Task: estimate the r2SCAN+D3(BJ) result for Al3PSb2 in #44.
Answer: transverse sound velocity vt of the polycrystalline aggregate 3.157 km/s and Debye temperature (elastic) 353.6 K

In the lab, Al (Fm-3m) shows a transverse speed of sound of 3.111 km/s (298 K, quasi-isotropic) and a Debye temperature of 426 K (calorimetric, limit T to 0 K).
Task: estimate the DFT-PBE result for Al in Fm-3m.
Answer: transverse sound velocity vt of the polycrystalline aggregate 3.162 km/s and Debye temperature (elastic) 416.4 K

Task: estimate the DFT-PBEsol result for Cs2AgCuO2 in #12.
Answer: transverse sound velocity vt of the polycrystalline aggregate 1.109 km/s and Debye temperature (elastic) 123.8 K

Measurements on ScN (Fm-3m) find a Debye temperature of 721 K.
Task: estimate the r2SCAN+rVV10 result for zinc blende ScN.
Answer: transverse sound velocity vt of the polycrystalline aggregate 3.713 km/s and Debye temperature (elastic) 510.6 K